Calculated properties

At the HSE06 (partly with r2SCAN force constants) + T-matrix and Boltzmann transport level, a substitutional sulfur impurity in diamond cubic silicon (charge +1, 1 unpaired electron, no free-carrier scattering) (remark: the same calculation in r2SCAN missed its lab check on dopants that give free carriers; leaves out scattering by the defect's spin or reorientation; from a small supercell, whose images affect the defect strongly) shows a κL at room temperature with 1 × 10¹⁷ defects/cm³ of 173 W m-1 K-1, a lattice thermal conductivity (LTC) with 1 × 10^18 defects/cm^3 at room temperature of 165 W m-1 K-1, a κ_lat(300 K) at a defect concentration of 1×10¹⁹ cm⁻³ of 129 W m-1 K-1 and a phonon thermal conductivity at room temperature and a defect density of 1 × 10²⁰ cm⁻³ of 64.8 W m-1 K-1.

According to r2SCAN + T-matrix and Boltzmann transport, a fluorine atom occupying a phosphorus lattice site in 3C-gallium phosphide (charge +2, F relaxed off the site, no free-carrier scattering) (remark: this method missed its lab check on dopants that give free carriers; the defect's scattering is probably a little low) has a κL at room temperature with 1 × 10¹⁷ defects/cm³ of 103 W m-1 K-1, a lattice thermal conductivity (LTC) with 1 × 10^18 defects/cm^3 at room temperature of 93.5 W m-1 K-1, a κ_lat(300 K) at a defect concentration of 1×10¹⁹ cm⁻³ of 62.3 W m-1 K-1, a phonon thermal conductivity at room temperature and a defect density of 1 × 10²⁰ cm⁻³ of 28.8 W m-1 K-1 and a phonon heat conductivity for 1 × 10²¹ defects per cubic centimeter at room temperature of 10.8 W m-1 K-1.

At the HSE06 (partly with r2SCAN force constants) + T-matrix and Boltzmann transport level, a hydrogen atom occupying an oxygen lattice site in corundum-type gallium oxide (charge +1, no free-carrier scattering, 1e20 defects/cm³, averaged over directions) (remark: the same calculation in r2SCAN missed its lab check on dopants that give free carriers) shows a LTC at room temperature with the defect modelled solely by its mass difference ΔM of 14.7 W m-1 K-1.

At the HSE06 (partly with r2SCAN force constants) + T-matrix and Boltzmann transport level, a manganese atom occupying an aluminum lattice site in corundum (alumina) (charge -1, 5 unpaired electrons, no free-carrier scattering, 1e20 defects/cm³) (remark: the same calculation in r2SCAN missed its lab check on dopants that give free carriers; the defect's scattering is probably a little low; leaves out scattering by the defect's spin or reorientation) shows a lattice thermal conductivity perpendicular to the c axis at room temperature of 30.6 W m-1 K-1 and a c-axis lattice thermal conductivity κL at room temperature of 31.3 W m-1 K-1.

According to HSE06 (partly with r2SCAN force constants) + T-matrix and Boltzmann transport, a chromium atom occupying a carbon lattice site in 4H-silicon carbide [P6_3mc] (4H polytype, quasi-cubic (k) C site, charge +1, 3 unpaired electrons, Cr relaxed off the site, like an interstitial beside a vacancy, no free-carrier scattering, 1e20 defects/cm³, averaged over directions) (remark: the same calculation in r2SCAN missed its lab check on dopants that give free carriers; the defect's scattering is probably a little low; leaves out scattering by the defect's spin or reorientation; from a small supercell, whose images affect the defect strongly) has a κL (300 K, defect IFC perturbation only) of 185 W m-1 K-1.

According to PBEsol (partly with r2SCAN force constants) + T-matrix and Boltzmann transport, a nickel interstitial in zinc-blende GeSi (ordered model, neutral, 1e20 defects/cm³) (remark: the same calculation in r2SCAN missed its lab check; the real, disordered material conducts heat much less well; rough, as an atom is too loosely held to be harmonic) has a lattice thermal conductivity (T = 300 K, boundary mean free path Λb = 20 nm) of 7.40 W m-1 K-1, a lattice thermal conductivity (T = 300 K, boundary mean free path Λb = 100 nm) of 14.9 W m-1 K-1 and a lattice thermal conductivity (T = 300 K, boundary mean free path Λb = 1000 nm) of 26.4 W m-1 K-1.

According to r2SCAN + T-matrix and Boltzmann transport, a silicon atom occupying a gallium lattice site in wurtzite gallium nitride (charge +1, no free-carrier scattering, 1e20 defects/cm³, averaged over directions) (remark: this method missed its lab check on dopants that give free carriers; the defect's scattering is probably a little low) has a lattice thermal conductivity (T = 300 K, boundary mean free path Λb = 20 nm) of 17.6 W m-1 K-1, a lattice thermal conductivity (T = 300 K, boundary mean free path Λb = 100 nm) of 42.2 W m-1 K-1 and a lattice thermal conductivity (T = 300 K, boundary mean free path Λb = 1000 nm) of 90.4 W m-1 K-1.

According to PBEsol (partly with r2SCAN force constants) + T-matrix and Boltzmann transport, a substitutional sulfur impurity in cubic diamond (carbon) (charge +2, no free-carrier scattering, 1e20 defects/cm³) (remark: the same calculation in r2SCAN missed its lab check on dopants that give free carriers; from a small supercell, whose images affect the defect strongly) has a lattice thermal conductivity (T = 300 K, boundary mean free path Λb = 20 nm) of 67.3 W m-1 K-1, a lattice thermal conductivity (T = 300 K, boundary mean free path Λb = 100 nm) of 196 W m-1 K-1 and a lattice thermal conductivity (T = 300 K, boundary mean free path Λb = 1000 nm) of 468 W m-1 K-1.

According to r2SCAN + T-matrix and Boltzmann transport, a zirconium atom occupying a gallium lattice site in indium gallium zinc oxide [R3m] (ordered model, charge +1, no free-carrier scattering, 1e20 defects/cm³, averaged over directions) (remark: this method missed its lab check on dopants that give free carriers; the defect's scattering is probably a little low; the real, disordered material conducts heat much less well) has a lattice thermal conductivity (T = 300 K, boundary mean free path Λb = 20 nm) of 5.44 W m-1 K-1, a lattice thermal conductivity (T = 300 K, boundary mean free path Λb = 100 nm) of 9.70 W m-1 K-1 and a lattice thermal conductivity (T = 300 K, boundary mean free path Λb = 1000 nm) of 16.6 W m-1 K-1.

At the PBEsol (partly with r2SCAN force constants) + T-matrix and Boltzmann transport level, Zr on Mg's site in MgO [Fm-3m] (charge +2, no free-carrier scattering, 1e20 defects/cm³) (remark: the same calculation in r2SCAN missed its lab check on dopants that give free carriers) shows a LTC at room temperature with the defect modelled solely by its mass difference ΔM of 44.8 W m-1 K-1.

At the r2SCAN + T-matrix and Boltzmann transport level, an indium atom occupying a hafnium lattice site in m-hafnium oxide (charge -1, no free-carrier scattering, averaged over directions) (remark: this method missed its lab check on dopants that give free carriers; the defect's scattering is probably a little low; the host's anharmonic force constants fit less well than usual) shows a κL at room temperature with 1 × 10¹⁷ defects/cm³ of 13.0 W m-1 K-1, a lattice thermal conductivity (LTC) with 1 × 10^18 defects/cm^3 at room temperature of 13.0 W m-1 K-1, a κ_lat(300 K) at a defect concentration of 1×10¹⁹ cm⁻³ of 13.0 W m-1 K-1, a phonon thermal conductivity at room temperature and a defect density of 1 × 10²⁰ cm⁻³ of 12.4 W m-1 K-1 and a phonon heat conductivity for 1 × 10²¹ defects per cubic centimeter at room temperature of 9.31 W m-1 K-1.

At the HSE06 (partly with r2SCAN force constants) + T-matrix and Boltzmann transport level, Sn on Zn's site in wurtzite ZnO [P63mc] (charge +2, no free-carrier scattering, 1e20 defects/cm³) (remark: the same calculation in r2SCAN missed its lab check on dopants that give free carriers; the defect's scattering is probably a little low; the change in the bonds probably reaches beyond the atoms calculated) shows a lattice thermal conductivity perpendicular to the c axis at room temperature of 38.3 W m-1 K-1 and a c-axis lattice thermal conductivity κL at room temperature of 36.7 W m-1 K-1.

At the r2SCAN + T-matrix and Boltzmann transport level, an iron interstitial in beta-silicon nitride (charge +1, 3 unpaired electrons, no free-carrier scattering, 1e20 defects/cm³, averaged over directions) (remark: this method missed its lab check on dopants that give free carriers; the defect's scattering is probably a little low; leaves out scattering by the defect's spin or reorientation; this method makes the pure crystal's conductivity far too high) shows a lattice thermal conductivity κL at room temperature with the defect modeled as a massless force-constant perturbation of 180 W m-1 K-1.

At the HSE06 (partly with r2SCAN force constants) + T-matrix and Boltzmann transport level, a fluorine atom occupying an arsenic lattice site in cubic boron arsenide [F-43m] (charge +1, 1 unpaired electron, F relaxed off the site, no free-carrier scattering, 1e20 defects/cm³) (remark: the same calculation in r2SCAN missed its lab check on dopants that give free carriers; leaves out scattering by the defect's spin or reorientation; from a small supercell, whose images affect the defect strongly) shows a LTC at room temperature with the defect modelled solely by its mass difference ΔM of 253 W m-1 K-1 and a κL (300 K, defect IFC perturbation only) of 89.1 W m-1 K-1.

According to r2SCAN + T-matrix and Boltzmann transport, a sulfur atom occupying an arsenic lattice site in zinc-blende gallium arsenide (charge +1, no free-carrier scattering) (remark: this method missed its lab check on dopants that give free carriers; the defect's scattering is probably a little low) has a κL at room temperature with 1 × 10¹⁷ defects/cm³ of 42.6 W m-1 K-1, a lattice thermal conductivity (LTC) with 1 × 10^18 defects/cm^3 at room temperature of 42.5 W m-1 K-1, a κ_lat(300 K) at a defect concentration of 1×10¹⁹ cm⁻³ of 41.8 W m-1 K-1, a phonon thermal conductivity at room temperature and a defect density of 1 × 10²⁰ cm⁻³ of 36.3 W m-1 K-1 and a phonon heat conductivity for 1 × 10²¹ defects per cubic centimeter at room temperature of 20.8 W m-1 K-1.

According to HSE06 (partly with r2SCAN force constants) + T-matrix and Boltzmann transport, an arsenic interstitial in c-indium oxide (charge +3, no free-carrier scattering) (remark: the same calculation in r2SCAN missed its lab check on dopants that give free carriers; the defect's scattering is probably a little low; rough, as an atom is too loosely held to be harmonic) has a κL at room temperature with 1 × 10¹⁷ defects/cm³ of 12.7 W m-1 K-1, a lattice thermal conductivity (LTC) with 1 × 10^18 defects/cm^3 at room temperature of 12.2 W m-1 K-1, a κ_lat(300 K) at a defect concentration of 1×10¹⁹ cm⁻³ of 10.0 W m-1 K-1 and a phonon thermal conductivity at room temperature and a defect density of 1 × 10²⁰ cm⁻³ of 5.21 W m-1 K-1.